* H-covered Si(110), reaction Si3H8(g) + H* → Si2H5* + SiH4(g) (exchange with a surface group; the molecule's Si atom gives one of its own H atoms to the leaving group, and takes the surface's) at a surface Si atom, surface supercell of 1.25 nm²: transition-state theory on ωB97M-V//r²SCAN+rVV10 (remark: not checked against measurements) log10 of the rate in s⁻¹ per unoccupied site for gas-phase reactant at 1 Torr crossing the barrier at 400 °C -8.8, log10 of the rate in s⁻¹ per unoccupied site for gas-phase reactant at 1 Torr crossing the barrier at 600 °C -6.4, log10 of the rate in s⁻¹ per unoccupied site for gas-phase reactant at 1 Torr crossing the barrier at 800 °C -4.9, log10 of the rate in s⁻¹ per unoccupied site for gas-phase reactant at 1 Torr crossing the barrier at 1000 °C -3.8, log10 of the rate constant in s⁻¹ from the adsorbed state at 400 °C -0.4, log10 of the rate constant in s⁻¹ from the adsorbed state at 600 °C 2.5
* α-quartz SiO2(0001) with 9.7 geminal silanols per nm², etch step (*O)SiF3 + MeOH(g) → *OH + SiF3(OCH3)(g) (MeOH breaking the last Si-O back bond; once the site has reacted with 1 HF), 1.44 nm² cell: transition-state theory on HSE06-D3(BJ)//r²SCAN+rVV10 (remark: r2SCAN+rVV10 missed its lab check on barriers) log10 of the forward rate per vacant site (s⁻¹) from the gas at a reactant partial pressure of 1 Torr and 25 °C -10.3, log10 of the forward rate per vacant site (s⁻¹) from the gas at a reactant partial pressure of 1 Torr and 250 °C -5.7, log10 of the forward rate per vacant site (s⁻¹) from the gas at a reactant partial pressure of 1 Torr and 600 °C -3.0, log10 of the rate constant in s⁻¹ for reaction from the adsorbed state at 25 °C -5.5, log10 of the rate constant in s⁻¹ for reaction from the adsorbed state at 250 °C 2.7, log10 of the rate constant in s⁻¹ for reaction from the adsorbed state at 600 °C 7.2